ordered GaP₀.₈Sb₀.₂ (100) (Imm2), film thickness 4.0 Å
functional: HSE06@PBE
calculated E_gap: 2.37 eV

Nb₃As₃I₂Br (Cm)
functional: DFT-PBE
D(E) averaged from about 0.4 eV below to about 0.4 eV above E_F: 0.575 states/eV per atom

ordered Al₀.₅Ga₀.₅P (112̄0) (P3m1), film thickness 5.8 Å
functional: DFT (LDA)
remark: doubtful: it includes the strain energy of another functional's geometry
surface energy γ: 0.99 J m⁻²

wurtzite zinc selenide (101̄0), film thickness 13.8 Å
functional: DFT-r2SCAN
calculated E_gap: 2.16 eV
measured: bulk ZnSe (wurtzite, P63mc): band gap 2.8 eV

RuCoGeSi (001) (P2₁), film thickness 4.7 Å
functional: MACE-MPA-0 (machine-learned potential)
surface energy γ: 1.70 J m⁻²

wurtzite beryllium oxide (101̄0) (P6₃mc), film thickness 7.0 Å
functional: HSE06@PBE
ionization potential: 8.40 eV

CsSrBrCl2 (P4mm)
functional: PET-MAD-S 1.6 (machine-learned potential)
Debye temperature from elastic wave velocities: 157.8 K

WTiRu₂O₈ (Cmm2), fluorine incorporated on the oxygen sublattice (site 1 of 4), dopant: F, 3.12%
functional: DFT-PBE
lattice constant a: 6.698 Å
b: 6.817 Å
lattice parameter c: 5.757 Å
mean distance between the dopant and its 3 nearest neighbours: 2.175 Å
atomic volume change ΔΩ/Ω_0: 0.706 %

Mg₂PbO₄ (Fd3̄m)
functional: DFT-PBE
incompressibility: 125 GPa

Ge2SnSiO8 (P-1)
functional: MACE-MPA-0 (machine-learned potential)
E_f: -1.98 eV per atom

TiGeSi (Fdd2)
functional: CHGNet 0.3.0 (machine-learned potential)
mean atomic volume: 15.2 Å³ per atom

TiMo (Pm-3m), Zr substituting for Ti, 1 in 16
functional: DFT-r2SCAN
lattice constant a: 3.167 Å
mean distance between the dopant and its 8 nearest neighbours: 2.801 Å
atomic volume change ΔΩ/Ω_0: 1.171 %